compound	space group	functional	result
Ru3HoC	Pm-3m	DFT-r2SCAN	volumetric mass density 11.38 g cm⁻³; energy above the convex hull of competing phases -20 meV atom⁻¹; D(E_F) 0.44 per eV per atom
RhScGe	Pnma	DFT-r2SCAN	volumetric mass density 7.34 g cm⁻³; energy above the convex hull of competing phases -61 meV atom⁻¹; E_coh per atom 5.50 eV per atom; D(E_F) 0.34 per eV per atom
V2ScYO8	I-4m2	r²SCAN+U	volumetric mass density 4.02 g cm⁻³; energy above the convex hull of competing phases 17 meV atom⁻¹
Rb5Sb2As2	C2/m	DFT-r2SCAN	volumetric mass density 3.75 g cm⁻³; energy above the convex hull of competing phases 1 meV atom⁻¹; E_coh per atom 2.18 eV per atom; D(E_F) 0.27 per eV per atom